Computed values

Formula, Symmetry, Functional, Remark, "Energy of mixing ΔE_mix (reference states: NiCuSn2 and CoCuSn2, both in space group P-3m1) [meV/atom]"
CoNi2Cu3Sn6, R-3, rVV10, doubtful: it includes the strain energy of another functional's geometry, 1.564